Compound, System, Theory, Remark, Result
amorphous oxide of In and Ga in the atomic ratio 1:5, "O atom (bonded to 3 Ga at 1.88 to 1.90 Å) (the higher in coupling of 2 such), defect-free, quenched sample 7", r²SCAN, such values missed their lab check; a learned potential made the glass, NQCC C_Q for ¹⁷O 6.53 MHz; electric-field-gradient (EFG) asymmetry η 0.38
amorphous oxide of Ga and Zn in the atomic ratio 2:1, "O atom (bonded to 2 Ga and 2 Zn; 3.72 Å from the defect) at an O vacancy with one H 3.5 Å away (charge -1; as H on metal; the missing O was bonded to 2 Ga and 1 Zn; the metals nearest to the vacant site are Ga at 1.3 Å, Ga at 1.8 Å, Zn at 2.1 Å, Ga at 3.2 Å and Ga at 3.5 Å)", r²SCAN, such values missed their lab check; a learned potential made the glass; metals trap two of the electrons, NQCC C_Q for ¹⁷O 5.47 MHz; electric-field-gradient (EFG) asymmetry η 0.45
amorphous Ga-Zn oxide (Ga:Zn = 5:1), "O atom (bonded to 2 Ga and 1 Zn; 2.74 Å from the defect) at interstitial H (charge -1; as a hydroxyl; nearest metals Ga at 2.5 Å, Ga at 2.5 Å, Ga at 2.5 Å, Zn at 2.6 Å and Ga at 3.2 Å)", HSE06 on r²SCAN geometries, such values missed their lab check; a learned potential made the glass; metals trap two of the electrons, NQCC C_Q for ¹⁷O 5.51 MHz
amorphous oxide of In and Ga in the atomic ratio 1:2, "O atom (bonded to 1 In and 3 Ga; 2.62 Å from the defect) at interstitial H (charge +1; as a hydroxyl; nearest metals Ga at 2.3 Å, In at 2.4 Å, In at 2.6 Å, Ga at 2.7 Å and In at 2.9 Å)", r²SCAN, such values missed their lab check; a learned potential made the glass, NQCC C_Q for ¹⁷O 2.05 MHz; electric-field-gradient (EFG) asymmetry η 0.26